Simulation summary

Ag₃BiS₂Te₂ (space group C2, #5) was studied in HISS, where its volume equals 29.0 Å³ per atom.
Within rMS-RPBEl, ScTiCu4SiAl (space group P4/mmm) is found to have a volume of 13.8 Å³ per atom.
Within LDA, Pb₂MnI₆ (space group P-31m, #162) is found to have a volume of 36.9 Å³ per atom.
Ti₂LiSb₃ (space group P-4m2, #115) was studied in PBEsol+DMFT, where its largest long-lived d-shell local moment in the paramagnetic state equals 0.318 Bohr magnetons, its largest equal-time local magnetic moment of any d shell equals 1.666 Bohr magnetons and its mass enhancement factor equals 1.281.
HfZr₃Ag₂ (space group P4mm, #99) was studied in vdW-DF3-opt1, where its N(E) within ~0.2 eV of EF equals 0.636 states/eV per atom.
Within LDA, MgScAu2Si2 (space group P-6m2) (remark: doubtful: it includes the strain energy of another functional's geometry) is found to have a formation energy per atom of -0.67 eV per atom.
V₄FeCo₅Al₂ (space group I4/mmm, #139) was studied in PBEsol, where its volume equals 11.5 Å³ per atom.
Within Stillinger-Weber (force field), Cd₃Zn₂Te₅ (space group R3m, #160) is found to have a lowest optical-branch frequency at the BZ center (negative for an imaginary mode) of 29.28 1/cm.
Within PET-OMat-S (machine-learned potential), Pb₂MgSnTe₄ (space group P4mm, #99) is found to have a volume of 32.9 Å³ per atom.
Within HSE06, MoZn₈ (space group I4/mmm, #139) is found to have a formation energy per atom of 0.09 eV per atom.
Within MS-B86bl, Ti₂GaAl (space group Fm-3m, #225) (lattice parameters set to Sc₂GaAl values) is found to have a calculated bandgap of 0.00 eV.
Cs₄AuLiAs₂ (space group C2/m, #12) was studied in r2SCAN, where its volume equals 36.6 Å³ per atom.